1. B4 C1 Cl6 O1 (#160), at 1 GPa: rVV10 calculated bandgap energy 3.9 eV
2. C4H5BrN2O (#2), at 2 GPa: HSE06+D3(BJ) calculated bandgap energy 4.8 eV